First-principles data

Q: What does PBEsol give for Mg2Pt in P6222 (+1% biaxial strain in the (10-10) plane)?
A: The density of states within about 0.4 eV of the Fermi level is 0.354 states/eV per atom, the energy relative to the unstrained cell is 1.810 meV/atom and the mean in-plane stress, positive in tension is 1.552 GPa.

Q: What does SCAN give for wurtzite SiGe in P63mc?
A: The calculated band gap is 0.66 eV.
Experiment gives Si0.5Ge0.5 (alloy, amorphous) an optical gap of 1.43 eV (film, hydrogenated a-Si,Ge:H, about 50 at.% Ge, magnetron sputtered, Tauc plot).